{"formula": "Ru(EtCp)2 adsorbed on bare β-Mo2N(001)", "case": "molecular adsorption, coverage 0.69 nm⁻²", "xc": "rev-vdW-DF2", "remark": "partly dissociated, with a bond stretched by over 18%; the surface is metastable, as it has a lower form", "shortest Ru-Mo bond length between adsorbate and surface [Å]": 2.36}